First-principles data

Compound & Space group & System & Method & Result \\
\hline
ZrTiBr3Cl3 & P31m, #157 & neutral Ti self-interstitial, 24 atoms/cell & PBE+D3(BJ) & largest shift of a host atom 0.244 Å \\
GaTe & - & atomically thin sheet & r2SCAN+rVV10 & ionization energy 5.6 eV \\
LaRhO3 & Pnma, #62 & (100) facet, thickness t = 5.7 Å & DFT-LDA & work function 4.2 eV \\
LiAg2Cd & Fm-3m & (110) surface, 11.7 Å film & r2SCAN+D3(BJ) & calculated band gap 0.0 eV \\